Calculated properties

clean RuAl(110), surface Ru atom (bonded to H, 6 Al and 4 Ru, and to Ge of the adsorbate; 0.1 Å above the adsorbate-free surface's top heavy atom; one of 2 alike) beside reacted GeH4 (split into GeH2 (on Ru) and 2 × H (on Ru)), surface coverage 1.00 nm⁻²; RPBE ΔSCF on r2SCAN+rVV10 geometries (remark: its lab check passed, but had no case like this; other products may be lower); E_B(Ru 3d5/2) − E_B(substrate Ru 3d5/2) 0.21 eV